crystal; case; theory; remark; vertical defect level above the valence band edge of amorphous InGa3Zn2O8, charge state -1 to -2 [eV]; Franck-Condon relaxation energy in charge state -2 after the vertical transition from -1 [eV]; ΔQ between the relaxed geometries of charge states -1 and -2 [amu^½ Å]
near-interface Zn_Hf in an a-HfO2/a-InGa3Zn2O8 stack; 7-coordinated site (all O) in amorphous HfO2, 5.6 Å away from interface 2; HSE; "one site in one model; a metastable level; includes a wider rearrangement of the stack; not converged with the cell's size; this method missed its lab check; includes rebonding"; 2.75; 1.62; 8.0